DFT results

B2 FeRh (Pm-3m), (211) surface
functional: DFT-r2SCAN
work function φ: 4.28 eV

Li₁₁Nb₁₂O₃₆ (P1, no. 1)
functional: DFT-r2SCAN
G: 66 GPa
Young modulus: 164 GPa

RhGa3P2 (Cmc21), no spin
functional: r2SCAN+rVV10
calculated energy gap: 0.00 eV

Ag₂CoAlF₇ (C2/c, no. 15)
functional: r2SCAN+U
mass density: 5.19 g/cm3
ΔE vs. competing phases: 6 meV atom⁻¹